crystal, case, theory, remark, result, observed
alpha-cristobalite SiO2, "(0 0 1) surface, 8.6-Å-thick slab", LDA, -, electron affinity (EA) 4.53 eV, SiO2 (phase not stated): electron affinity = 0.9 eV
LiNbO3-type LiTaO3, "neutral V_Li, vs. pure elements, 40 atoms/cell", WC, doubtful: it includes the strain energy of another functional's geometry, energy of formation 5.29 eV, -